Formula  Case  Theory  Remark  Computed ⟨E⟩ − Ev of the majority-spin impurity band in the bandgap [eV]  Computed bottom of the majority-spin impurity band in the band gap, measured from the valence band maximum [eV]  Computed top of the majority-spin in-gap impurity band relative to the VBM [eV]  Occupation of the spin-up (majority) impurity band in the bandgap [%]  Degree of localisation on Pb of the majority-spin impurity band in the gap [%]  in-gap IB weight on the NN atoms of Pb (majority spin, ↑) [%]
InGaZnO4 (R3m) with Pb on 11.1% of the In sites (1.4×10²¹ cm⁻³)  crystal with Ga and Zn in separate layers, periodic array of neutral dopants, at the undoped r2SCAN lattice, no spin-orbit coupling  HSE06 on r2SCAN geometries  not checked against measurements  1.97  1.64  2.04  100  37  50